Computed values

Zr2O3S [P4/nmm], gap: HSE06 / r²SCAN with the gap of HSE06, with independent particles / thickness needed to block 193 nm light to OD 3: 59 nm / film RI at 193 nm: 2.67 / Im(ñ) of the film at 193 nm: 1.73
FeOF [Pmn21] / r²SCAN+U / largest atomic magnetic moment: 3.86 μB / volume magnetization μ_0M: 0.00 T / magnetic energy difference ΔE = E_other − E_FM (lowest-energy other order): -227 meV per magnetic atom [observed: FeOF (P42/mnm): ordered moment = 4.8 μB (for Fe, 4.2 K)]
tungsten molybdenum oxide WMoO6 [Pc], temperature: 300 / DFT-r2SCAN / lattice thermal conductivity κ_L in the c direction at 300 K from the phonon BTE with the r2SCAN functional: 4.84 W/m-K
CaNb2O6 (calcium metaniobate) [C2/m], (10-1) surface plane / r²SCAN+U / ionization energy: 7.03 eV
Ge2SeS [P21/m] / r²SCAN+rVV10 / mean atomic volume: 25.2 Å^3/atom
HgIn2Se2 [R-3m] / r²SCAN+rVV10 / mean atomic volume: 30.9 Å^3/atom
rhodium tantalum oxide RhTa13O34 [P-1] / G0W0 with the Bethe-Salpeter equation (from r²SCAN) / G0W0-BSE energy of the first direct exciton: 1.87 eV / binding energy of the lowest-lying singlet exciton with one-shot GW energies: 1.38 eV
sodium indium bismuth antimonide NaInBiSb3 [Pnma] / DFT-r2SCAN / shear modulus: 11 GPa / E-modulus: 28 GPa
RhGa6 intermetallic [C2/c], (111) surface plane / DFT-r2SCAN / WF: 4.31 eV
Cs2CdSn intermetallic [P42/m] / r²SCAN+rVV10 / shear modulus: 4 GPa / E-modulus: 12 GPa
magnesium vanadium oxide Mg4VO5 [P-3m1], temperature: 300 / r²SCAN+U / four-phonon scattering fraction for heat-carrying modes at 300 K from the Boltzmann transport equation with r2SCAN+U: 9.6 % / MFP above which phonons contribute half of κ_L at 300 K from the Boltzmann transport equation with r²SCAN+U: 24.5 nm / increase in κ_L for isotopically pure versus natural material at 300 K in r2SCAN+U: 10.8 %
VCs3Te3S [Pnma] / r²SCAN+rVV10 / formation energy from the elements: -1.10 eV/atom